C54-type TiSi₂(001), clean and reconstructed, after Br adsorption at 7.7 nm⁻², 1.57 nm² cell by r²SCAN+rVV10 (remark: a rebuilt layer, which a real surface needn't reach) -> mean QTAIM (Bader) atomic charge in the starting surface, surface Si subsequently bonded to 1 added Br -0.56 e, average Bader charge on surface Si atoms with 1 added Br, after surface modification 0.02 e, mean length of the intact back bonds to Si, Ti before the modification (surface Si bonded to 1 Br of the added atoms) 2.565 Å, mean length of the intact back bonds to Si, Ti after the modification (surface Si bonded to 1 Br of the added atoms) 2.658 Å
initially bare GaN(101̄0) with 1.0 N per nm² removed and 3 F put in place of each, 0.99 nm² cell by r²SCAN+rVV10 -> mean QTAIM (Bader) atomic charge in the starting surface, surface Ga subsequently bonded to 1 added F 1.62 e, average Bader charge on surface Ga atoms with 1 added F, after surface modification 1.78 e, initial mean bond distance to back-bonded N neighbors, intact bonds, for surface Ga that takes up 1 added F 1.919 Å, d_bb(Ga–N), mean over intact back bonds, after modification, surface Ga bonded to 1 added F 1.934 Å
clean Si₀.₅Ge₀.₅(100)-p(2×2) with asymmetric dimers after uptake of 3.3 H/nm², 1.23 nm² cell by r²SCAN+rVV10 (remark: one random arrangement of the alloy) -> mean QTAIM (Bader) atomic charge in the starting surface, surface Si subsequently bonded to 1 added H 0.03 e, average Bader charge on surface Si atoms with 1 added H, after surface modification 0.85 e, pre-modification mean length of intact back-bonds to Ge and Si at surface Si sites that receive 1 added H 2.381 Å, average bond length d_avg of unbroken back bonds to Ge and Si (modified surface, surface Si bonded to 1 added H) 2.400 Å
rearranged bare β-Si₃N₄(0001) after chlorine adsorption to a coverage of 9.3 nm⁻², 1.50 nm² cell by r²SCAN+rVV10 (remark: a rebuilt layer, which a real surface needn't reach) -> mean QTAIM (Bader) atomic charge in the starting surface, surface N subsequently bonded to 1 added Cl -2.30 e, average Bader charge on surface N atoms with 1 added Cl, after surface modification -1.65 e, initial mean bond distance to back-bonded Si neighbors, intact bonds, for surface N that takes up 1 added Cl 1.695 Å, d_bb(N–Si), mean over intact back bonds, after modification, surface N bonded to 1 added Cl 1.740 Å